Simulation summary

Q: What does Boltzmann transport in two models of scattering (r²SCAN's bands fitted to HSE06's, with spin-orbit coupling) give for Zr$_2$Ni$_2$InBi [I$\bar{4}$2d] (temperature: 900, bands: hse06, doping: 19)?
A: The two-signed thermoelectric power at T = 900 K is -127 μV K⁻¹.